Simulation summary

Task: estimate the r2SCAN meta-GGA result for Li3FeN2 (P-4m2).
Answer: crystal density 3.21 g/cm³, formation energy with respect to competing phases 61 meV/atom and cohesion energy 3.67 eV/atom

Task: estimate the r2SCAN meta-GGA result for the orthorhombic VNiSi (112) surface (Pnma, no. 62).
Answer: electron work function 4.72 eV

Q: What does r2SCAN+rVV10 give for tetragonal Cd3SnP2S2 (P-4, no. 81)?
A: The heat of formation is -0.47 eV/atom.

Q: What does r2SCAN meta-GGA give for trigonal InGe2 (P-3, no. 147)?
A: The calculated electronic band gap is 0.00 eV.

Q: What does r2SCAN meta-GGA give for rhombohedral Rh4O3 (R32, no. 155)?
A: The volume per atom is 11.6 Å^3/atom.

Q: What does r2SCAN meta-GGA give for monoclinic Zn2MoSiN4 (Cm, no. 8)?
A: The heat of formation is -0.62 eV/atom.

Task: estimate the r2SCAN+U result for tetragonal ZnNiZrO4 (P4_122, no. 91).
Answer: calculated smallest direct gap 3.65 eV

Task: estimate the r2SCAN meta-GGA result for cubic Ti2NbAl (Fm-3m, no. 225).
Answer: calculated electronic band gap 0.00 eV

Q: What does r2SCAN meta-GGA give for tetragonal Li3PO4 (I-42m, no. 121)?
A: The heat of formation is -2.57 eV/atom.
Experiment gives Li3PO4 (phase not stated) a formation enthalpy of -2095.8 kJ/mol (298.15 K).

Q: What does r2SCAN+U give for CaNiScO4 (Pnma)?
A: The net magnetic moment μ is 0.00 μB/atom.

Task: estimate the r2SCAN meta-GGA result for WC-type RuB.
Answer: crystal density 9.24 g/cm³, formation energy with respect to competing phases -58 meV/atom, cohesion energy 6.60 eV/atom and DOS at E_F 0.25 per eV per atom

Q: What does r2SCAN meta-GGA give for monoclinic Fe3C4H6S3 (C2/m, no. 12)?
A: The crystal density is 2.31 g/cm³, the formation energy with respect to competing phases is 38 meV/atom and the cohesion energy is 4.50 eV/atom.